{"formula": "AcLaTl2Te3Se", "sg": "Cm", "case": "Cm-ordered, unlike-pair fraction 50%", "xc": "PET-OMat-S (machine-learned potential)", "bulk modulus K [GPa]": 25}
{"formula": "La4Pt2Pd2As3P", "sg": "Cm", "case": "Cm-ordered", "xc": "SevenNet-l3i5 (machine-learned potential)", "G_VRH [GPa]": 31.62, "VRH-averaged elastic modulus E [GPa]": 85.39, "Γ-point frequency of the computational cell's topmost phonon branch [1/cm]": 266.6, "E − E(Imm2 ordering) [meV per atom]": -5.849, "Poisson's ratio (Voigt–Reuss–Hill average)": 0.350, "speed of sound (longitudinal, polycrystalline) [km s⁻¹]": 3.965}
{"formula": "wurtzite ZnTe", "sg": "P63mc", "case": "+2% uniaxial strain along [11-20], other dimensions held", "xc": "DFT-PBEsol", "conduction-band effective mass [m₀]": 0.09, "expt.": "unstrained ZnTe (phase not stated): electron mass 0.122 m_e (3.5 K, cyclotron resonance)"}
{"formula": "SrMgSn2Se4", "sg": "Cmmm", "case": "+1.5% biaxial strain in the (100) plane", "xc": "DFT (LDA)", "volume [Å3/atom]": 25.4}
{"formula": "KIrSe2", "sg": "P-3m1", "case": "cell parameters taken from KIrS2", "xc": "GAM", "G_VRH [GPa]": 42.01, "VRH-averaged elastic modulus E [GPa]": 111.1, "elastic stiffness c11 [GPa]": 170.5, "elastic stiffness c12 [GPa]": 91.65, "elastic stiffness c13 [GPa]": 72.63}
{"formula": "CrMn2Pd", "sg": "Fm-3m", "xc": "DFT (r2SCAN)", "remark": "doubtful: the cell is unstable against strain in DFT", "G_VRH [GPa]": 39.59, "VRH-averaged elastic modulus E [GPa]": 106.2, "elastic stiffness c11 [GPa]": 133.7, "elastic stiffness c12 [GPa]": 100.4, "elastic stiffness c44 [GPa]": 69.77, "Poisson's ratio (Voigt–Reuss–Hill average)": 0.341}
{"formula": "Mn2NiZnC", "sg": "P4/mmm", "case": "spins 120° spiral", "xc": "DFT-PBEsol", "avg. NN distance rNN [angstrom]": 2.042}
{"formula": "Mn3Cu3Se8", "sg": "R-3m", "case": "120° spin structure", "xc": "DFT (r2SCAN)", "max. atomic spin moment ms [Bohr magnetons]": 3.510}